Calculated properties

1. Hf₅CuPb₃ [P6₃/mcm], r2SCAN lattice parameters and atomic positions: DFT-HSE06 product of bulk resistivity and electron mean free path for current along a, with constant mean free path 36.0 ×10⁻¹⁶ Ω m², ρλ along the c axis at constant λ 10.1 ×10⁻¹⁶ Ω m², product of bulk resistivity and electron mean free path ρ0λ (constant λ, conductivity averaged over directions) 19.4 ×10⁻¹⁶ Ω m²
2. polar orthorhombic (Pca21) HfO2 with Al on 6.25% of the cation sites and F on 3.12% of the anion sites, stress-free, one quasi-random Hf30Al2O62F2 cell: DFT (LDA) (remark: not checked against measurements) bulk modulus (Voigt–Reuss–Hill average) 222 GPa, shear modulus (Voigt–Reuss–Hill average) 103 GPa
3. dangling bond of C3≡Si• type near the SiO₂ interface with both polar faces of 4H-SiC (model 3), 0.7 Å inside 4H-SiC from interface 1, SiO₂/4H-SiC on the (0001) Si face: DFT-HSE06 (remark: one site in one model; this method failed its lab check) (+1/0) charge transition level above the VBM of 4H-SiC 1.54 eV, +1/0 transition level below the CBM of 4H-SiC 1.59 eV, thermodynamic transition level ε(+1/0) relative to the valence band maximum of amorphous SiO₂ 4.06 eV, thermodynamic transition level (+1/0), energy below the conduction band minimum of amorphous SiO₂ 3.41 eV, (0/-1) charge transition level above the VBM of 4H-SiC 2.84 eV, 0/-1 transition level below the CBM of 4H-SiC 0.30 eV
4. bare (001) surface of C54-TiSi₂, N atom (in C12H29N3Ta; bonded to 2 C and Ta) of reacted Ta(NtBu)(NEt2)3 (split into C12H29N3Ta (on Si and Ti) and C4H10N (on Si and Ti)), surface coverage 0.64 nm⁻²: r2SCAN ΔSCF on r2SCAN+rVV10 geometries (remark: not checked against measurements; the thin slab distorts; the surface is metastable, as it has a lower form; other products may be lower) core-level N 1s binding-energy shift (relative to N bonded to 2 C and Ta in gaseous Ta(NtBu)(NEt2)3, after adding the adsorbate-free surface's work function) -0.98 eV, initial-state part of the N 1s shift (relative to N bonded to 2 C and Ta in gaseous Ta(NtBu)(NEt2)3, after adding the adsorbate-free surface's work function) 0.72 eV, final-state (screening) part of the N 1s shift (relative to N bonded to 2 C and Ta in gaseous Ta(NtBu)(NEt2)3, after adding the adsorbate-free surface's work function) -1.70 eV
5. a-C:H with a hydrogen content of 36 at.% (simulation cell C₉₆H₅₄), one Xe atom, one cell's permeation bottleneck, inside a ring of 17 C, center 1.47 Å from the nearest original glass atom position, tightest contact 2.27 Å from Xe to H: r2SCAN+rVV10 (remark: the glass is a bond-switching model) jump length across the barrier 7.6 Å, largest net atomic displacement in the glass network on barrier crossing 1.5 Å, diffusion barrier of that individual hop from its less stable site, with coarser settings 3.01 eV, single-hop migration barrier from the deeper site (coarser settings) 3.92 eV
6. conversion of adsorbed MoOCl₄ and adsorbed SiH₃ into adsorbed MoOCl₃ and adsorbed SiH₃Cl on Si-terminated Mo₃Si(110): harmonic transition-state theory on RPBE//rev-vdW-DF2 (remark: further bonds break past the saddle) log10 of the forward rate constant in s⁻¹ at 200 °C, per site at unit coverages 6.2, log10 of the forward rate constant in s⁻¹ at 300 °C, per site at unit coverages 7.4, log10 of the forward rate constant in s⁻¹ at 400 °C, per site at unit coverages 8.3, log10 of the reverse reaction rate per site in s⁻¹ at unit coverages and 300 °C 4.0
7. 4H-carborundum, O at the C position, lowest-energy configuration for each charge state: DFT-r2SCAN (remark: not checked against measurements) ΔV_rel (q = +1, EF = EV) 1.4 Å3, relaxation volume in charge state +1 with the Fermi level at the conduction band minimum 1.8 Å3, sensitivity of the defect formation energy to biaxial tensile strain in the (001) plane, charge state +1, electron chemical potential at the VBM -112 meV/%, strain derivative of the defect formation energy for uniaxial stress along [100] (tensile strain positive), charge state +1, EF at the VBM, minimum over defect orientations -78 meV/%, formation energy change per unit tensile strain under [100] uniaxial stress, highest value over orientations, q = +1, EF at the valence band maximum 21 meV/%
8. germanium, F interstitial paired with Si on a lattice site, at the measured lattice, charge +1, atom: Ge with 1 F at 1.99 Å and 3 Ge at 2.42 Å, 2.0 Å from the defect: r2SCAN ΔSCF (remark: such values missed their lab check; one k-point can split like atoms by about 0.3 eV) initial-state contribution to the Ge 2p core-level shift relative to the perfect crystal 0.97 eV
9. methylated silica glass (SiCOH) with three Si atoms per methyl group (simulation cell Si₃₀C₁₀O₅₅H₃₀), one CO molecule, diffusion bottleneck in a single cell, its center 1.78 Å from the closest atom of the guest-free glass, closest contact d(O–H) = 2.46 Å: r2SCAN on r2SCAN+rVV10 geometries (remark: not checked against measurements; the glass is a bond-switching model; the gas only turns or shifts at the saddle; the top is approximate, as no saddle converged) ETS − E_gas for permeation (TS: highest point of the easiest path through the glass, gas: free-gas reference state) 0.16 eV, ETS − E_min for diffusion (TS: highest point of the easiest path through the glass, min: lowest-energy site) 0.22 eV
10. clean GaN(112̄0) surface, reaction N2H4(g) → N2H3* + H* (dissociative adsorption; N2H3 goes to the Ga atom and H to the N atom) at two bonded surface atoms (bare Ga and bare N), in-plane supercell area of 1.14 nm²: r2SCAN+rVV10 ZPE contribution to Ea (from the adsorbed state) -0.12 eV, change in zero-point energy from the separated reactants to the transition state -0.07 eV, ΔZPE of adsorption prior to reaction 0.06 eV, zero-point correction to the reaction energy (from the separated reactants to the product) 0.06 eV
11. bare CoSi2(111), ending in a Si-Co-Si trilayer, surface Co atom (bonded to 7 Si, and to C of the adsorbate; 0.4 Å below the adsorbate-free surface's top heavy atom) beside intact adsorbed CF2, coverage 0.91 per nm²: r2SCAN+rVV10 (remark: at best metastable, as a reacted form is lower) shortest Co-Si bond distance 2.26 Å, longest Co–Si bond length 2.47 Å, Co–C(ads) bond length 1.97 Å
12. non-crystalline Si₃N₄ with 4.3 surface NH₂ and 4.3 surface NH per square nanometer, reaction N-H* + Hf(NEtMe)4 → N-Hf(NEtMe)3* + HNEtMe (Hf(NEtMe)4 = tetrakis(ethylmethylamido)hafnium) at a full inhibitor layer of acetylacetone (enol) (bound by Hacac + NH2* → C5H7O2* + NH3; 3.4 per nm²), less one molecule per cell,, supercell area 1.16 nm², p_gas = 10 Pa: transition-state theory on HSE06-D3(BJ)//r2SCAN+rVV10 (remark: not checked against measurements; crowded by its periodic images; from a constrained structure, not a true saddle; its edge-sharing tetrahedra may be unusually reactive; one patch of a glass that a learned potential made; the slab has a lower form; with estimated vibrations) activation energy for reaction out of the adsorbed state from the Arrhenius equation at 250 °C 2.70 eV, log10(k/s⁻¹) from the adsorbed state at 250 °C -12.9